Simulation summary

Within r2SCAN, La6BiO12 in R-3, #148 is found to have a N(E) within ~0.4 eV of EF of 0.861 states/eV per atom.
A neutral titanium vacancy (VTi) (site 1 of 2) in Ti3Ta3Si4 in C2, #5 (30-atom cell) was studied in HSEsol, where its N(E) within ~0.4 eV of EF equals 0.346 states/eV per atom.
A boron dopant on a carbon site (BC) (site 1 of 2) in Si7C in Cm, #8 (25% B) was studied in HSE06, where its N(E) within ~0.4 eV of EF equals 0.091 states/eV per atom.
Within LDA, a silicon dopant on a gallium site (SiGa) in a sheet of Mn2Ga2Se5 (25% Si) (remark: not the ground state) is found to have a N(E) within ~0.4 eV of EF of 0.355 states/eV per atom, a spin polarisation in the vicinity of the Fermi level of -16.83 %, a net spin magnetization integrated over the cell of 19.03 Bohr magnetons and a max. atomic spin moment ms of 4.136 Bohr magnetons.
Within r2SCAN, a magnesium dopant on a silver site (MgAg) in Co2AgAl in P-6m2, #187 (1 in 9) is found to have a N(E) within ~0.4 eV of EF of 0.558 states/eV per atom.
A palladium dopant on a cobalt site (PdCo) (site 2 of 2) in RhCo2Ni3Al6 in Amm2, #38 (1 in 4) was studied in r²SCAN+rVV10, where its N(E) within ~0.4 eV of EF equals 0.378 states/eV per atom, its spin polarisation in the vicinity of the Fermi level equals 0.69 % and its max. atomic spin moment ms equals 1.110 Bohr magnetons.
Within HSE06, a neutral zirconium vacancy (VZr) (next to 1 N) in Zr2Nb2CN in P4mm, #99 (24-atom cell) is found to have a N(E) within ~0.4 eV of EF of 0.563 states/eV per atom.
Within r2SCAN, a tantalum dopant on a niobium site (TaNb) (site 2 of 6) in Nb6WCN6 in P3m1, #156 (16.7% Ta) is found to have a N(E) within ~0.4 eV of EF of 0.129 states/eV per atom.
Within mBEEF, a carbon dopant on a nitrogen site (CN) in SrIrBN in P4/nmm, #129 (1 in 8) is found to have a N(E) within ~0.4 eV of EF of 0.464 states/eV per atom.
Within PBEsol, a neutral Zn vacancy (site 4 of 5) in Y2AuZn7 in P-4m2 (30-atom cell) is found to have a N(E) within ~0.4 eV of EF of 0.534 states/eV per atom.
Within r²SCAN-L, neutral antisite molybdenum on the manganese sublattice (MoMn) in MoMnIr2 in P4/mmm, #123 (32-atom cell) (remark: doubtful) is found to have a N(E) within ~0.4 eV of EF of 0.663 states/eV per atom, a spin polarisation in the vicinity of the Fermi level of -7.30 %, a net spin magnetization integrated over the cell of 9.159 Bohr magnetons and a max. atomic spin moment ms of 2.190 Bohr magnetons.
Within PBEsol, a neutral scandium vacancy (VSc) in Sc2HfPt9 in P4/mmm, #123 (24-atom cell) is found to have a N(E) within ~0.4 eV of EF of 0.675 states/eV per atom.
Within LDA, a neutral titanium vacancy (VTi) (site 4 of 5) in Ti12AgZn3 in P4/mmm, #123 (32-atom cell) is found to have a N(E) within ~0.4 eV of EF of 1.400 states/eV per atom.
A neutral N vacancy in Zr2N2Te in P-3m1 (30-atom cell) was studied in LDA, where its N(E) within ~0.4 eV of EF equals 0.212 states/eV per atom.
Within HSE06, L10 AuCu in P4/mmm is found to have a N(E) within ~0.4 eV of EF of 0.215 states/eV per atom.
Within r2SCAN, a neutral Ti vacancy in Ti4TaN4 in I4/m (36-atom cell) is found to have a N(E) within ~0.4 eV of EF of 0.423 states/eV per atom.
Rh7Ni2 in P-31m, #162 was studied in r²SCAN+rVV10, where its N(E) within ~0.4 eV of EF equals 1.304 states/eV per atom, its spin polarisation in the vicinity of the Fermi level equals -1.60 % and its max. atomic spin moment ms equals 0.913 Bohr magnetons.
Within HSE06, a zinc dopant on a palladium site (ZnPd) in BaPdNiGa in R3m, #160 (1 in 8) is found to have a N(E) within ~0.4 eV of EF of 0.429 states/eV per atom.
Rh6CuAl5 in Cmmm, #65 was studied in PBEsol, where its N(E) within ~0.4 eV of EF equals 0.276 states/eV per atom, its arithmetic mean of the Voigt and Reuss shear moduli equals 109.1 GPa, its Young's modulus E in the Hill approximation equals 279.8 GPa, its Poisson's ratio (Voigt–Reuss–Hill average) equals 0.282, its longitudinal sound velocity vl (polycrystalline) equals 6.434 km/s and its polycrystalline shear wave velocity equals 3.545 km/s.
TiWN2 in P3m1, #156 was studied in SCAN, where its N(E) within ~0.4 eV of EF equals 0.558 states/eV per atom.
Within HSE06, a neutral zirconium vacancy (VZr) (next to 1 Sc, 12 Zn and 3 Zr) in ScZr3Zn8 in P3m1, #156 (36-atom cell) is found to have a N(E) within ~0.4 eV of EF of 0.683 states/eV per atom.
Within r²SCAN+D3(BJ)-ATM+SOC, La4AgGa in P4/mcc, #124 is found to have a N(E) within ~0.4 eV of EF of 1.184 states/eV per atom.
Within LDA, neutral antisite titanium on the hafnium sublattice (TiHf) in Hf2TiS2Se4 in P-3m1, #164 (36-atom cell) (remark: doubtful: the average over energy may be far from the value at the Fermi level itself, and can even change the other way) is found to have a N(E) within ~0.4 eV of EF of 0.280 states/eV per atom.
Within MS-B86bl, Ti4AgC3 in P6_3/mmc, #194 is found to have a N(E) within ~0.4 eV of EF of 0.431 states/eV per atom.